First-principles data

crystal	symmetry	case	method	result
Cd4Te2SeS	I-4, no. 82	-	HSE06	calculated least direct gap 1.54 eV; calculated band gap with spin-orbit coupling 1.36 eV
Y3GaTe2	C2/m, no. 12	-	r2SCAN	shear modulus 35 GPa; Young's modulus 88 GPa
OsAsSe	P2_1/c, no. 14	neutral Se vacancy	r2SCAN	change of the net moment by a vacancy 0.00 μB
Gd2Co2GaC	Immm, no. 71	-	r2SCAN	formation energy -0.4 eV per atom